[optB88-vdW] Co2RuSi2 in I4/mmm, no. 139, +2% biaxial (001) strain at constant perpendicular cell length: electronic density of states near the Fermi level (within about 0.2 eV) = 1.228 states/eV per atom, spin polarization near E_F = -22.85 %, maximum site-projected spin moment = 0.421 Bohr magnetons
[GGA-PBEsol] SrCaNiGa in R3m, no. 160: electronic density of states near the Fermi level (within about 0.2 eV) = 0.845 states/eV per atom, ⟨v_F⟩ = 3.821 10⁵ m/s, VRH shear modulus G = 7.23 GPa, Young's modulus (Voigt–Reuss–Hill average) = 19.91 GPa, stiffness matrix element C11 = 53.04 GPa, stiffness matrix element C12 = 39.72 GPa
[WC] V2Ru in P-3m1, no. 164: electronic density of states near the Fermi level (within about 0.2 eV) = 0.602 states/eV per atom
[optB86b-vdW] ScHfO in P4/nmm, no. 129: electronic density of states near the Fermi level (within about 0.2 eV) = 0.550 states/eV per atom
[GGA-PBEsol] Ti3Zn2Si in P4/mmm, no. 123, constrained to the Ti3Zn2Ga lattice: electronic density of states near the Fermi level (within about 0.2 eV) = 0.973 states/eV per atom, orientationally averaged unscreened plasma frequency = 4.212 eV, basal-plane Drude plasma energy ħω_p = 4.803 eV, intraband plasma frequency ω_p (E ∥ c) = 2.665 eV, direction-averaged ρλ = 9.812 10⁻¹⁶ Ω m², basal-plane ρλ = 7.296 10⁻¹⁶ Ω m²
[r²SCAN+rVV10] 1T-palladium diselenide, under 1 GPa: electronic density of states near the Fermi level (within about 0.2 eV) = 0.381 states/eV per atom, ⟨v_F⟩ = 5.552 10⁵ m/s
[MS-B86bl] cubic ZrPt3, +1.5% biaxial (001) strain at constant perpendicular cell length: electronic density of states near the Fermi level (within about 0.2 eV) = 0.130 states/eV per atom, E(ε) − E(0) = 11.88 meV per atom, average in-plane stress (tensile positive) = 7.654 GPa
[r²SCAN] ScAgAu in I4mm, no. 107: electronic density of states near the Fermi level (within about 0.2 eV) = 0.350 states/eV per atom, ⟨v_F⟩ = 5.715 10⁵ m/s